DFT results

- Cs3FeO4 [I4/mmm]: r2SCAN hole effective mass (harmonic mean over directions) 1.775 m_0, largest atomic spin magnetic moment 3.063 Bohr magnetons